Calculated properties

DFT-PBE gives ordered In0.5Al0.5As (space group F-43m) a calculated smallest direct gap of 0.812 eV. rev-vdW-DF2 predicts that ZrSn4S8Se2 (space group P3m1) (+1.5% biaxial strain in (0001), no Poisson relaxation) has a calculated smallest direct gap of 1.073 eV. PBE0 predicts that InAl2As3 (space group P3m1) (+1.6% uniaxial strain along [0001]) has a calculated smallest direct gap of 2.166 eV. rSCAN predicts that calcium metaniobate (CaNb2O6) (space group P42/mnm) (-3.6% equibiaxial strain in (001)) has a calculated smallest direct gap of 2.852 eV. DFT-PBEsol gives lanthanum gallate (LaGaO3) (space group Imma) a calculated smallest direct gap of 3.630 eV. As measured, LaGaO3 (orthorhombic perovskite, Pnma) has a band gap of 4.4 eV. AM05 predicts that ordered W0.5Mo0.5O3 (space group P4/n) (under uniaxial strain of -0.75% in the [100] direction) has a calculated smallest direct gap of 0.613 eV. DFT-PBEsol predicts that LaBrCl2 (space group Pm) (uniaxial [100] strain of +3%, laterally clamped) has a calculated smallest direct gap of 3.650 eV. DFT (r2SCAN) gives NaAgO (space group I4/mmm) (initially I-4m2) a calculated smallest direct gap of 1.746 eV. DFT (LDA) gives thallous chloride (TlCl) (space group Fm-3m) a calculated smallest direct gap of 2.279 eV. In experiments on TlCl (CsCl structure, Pm-3m), the smallest direct gap is 3.41 eV (4.2 K, X6+ to X6-). DFT-PBEsol gives BaSnHf2O6 (space group Amm2) a calculated smallest direct gap of 3.423 eV. DFT-PBEsol predicts that Be2ZnH6 (space group C222) has a calculated smallest direct gap of 5.306 eV. PBE+D3(BJ) gives Si2N2O (space group Cmc21) (-1% uniaxial strain along [001]) a calculated smallest direct gap of 5.110 eV. DFT-PBE predicts that ordered Mg0.6Zn0.4S (space group Immm) (under uniaxial strain of -1% in the [010] direction) has a calculated smallest direct gap of 1.240 eV. GW (G0W0 from PBEsol) gives zirconium germanate (ZrGeO4) (space group Cmmm) (fixed TiGeO4 cell) a calculated smallest direct gap of 3.603 eV. HSEsol gives Li3BiO4 (space group Pmn21) a calculated smallest direct gap of 2.824 eV. DFT-PBEsol predicts that TaNb2VO10 (space group Pm) (-2.25% biaxial strain in (001), no Poisson relaxation) has a calculated smallest direct gap of 1.892 eV.